{"formula": "NH3/Ir(111), clean surface", "case": "0.98 intact molecules per nm²", "xc": "rev-vdW-DF2", "length of the shortest adsorbate-to-surface N-Ir bond [Å]": 2.15}